{"formula": "Sr3CaNi", "sg": "No. 11", "xc": "r2SCAN meta-GGA", "DOS at the Fermi level [per eV per atom]": 0.71}
{"formula": "Ca2ScNi9", "sg": "R-3m", "xc": "r2SCAN meta-GGA", "DOS at the Fermi level [per eV per atom]": 0.65}
{"formula": "Ti6Ni5Cu", "sg": "No. 2", "xc": "r2SCAN meta-GGA", "DOS at the Fermi level [per eV per atom]": 0.78}
{"formula": "Ca2Cu2Zn", "sg": "No. 15", "xc": "r2SCAN meta-GGA", "DOS at the Fermi level [per eV per atom]": 0.46}
{"formula": "Sc3Ge7", "sg": "No. 65", "xc": "r2SCAN meta-GGA", "DOS at the Fermi level [per eV per atom]": 0.32}
{"formula": "ZrTi3Zn", "sg": "No. 63", "xc": "r2SCAN meta-GGA", "DOS at the Fermi level [per eV per atom]": 0.87}
{"formula": "Ca3GaGe3", "sg": "Imm2", "xc": "r2SCAN meta-GGA", "DOS at the Fermi level [per eV per atom]": 0.35}
{"formula": "Ca2Ag2In", "sg": "No. 127", "xc": "r2SCAN meta-GGA", "DOS at the Fermi level [per eV per atom]": 0.52}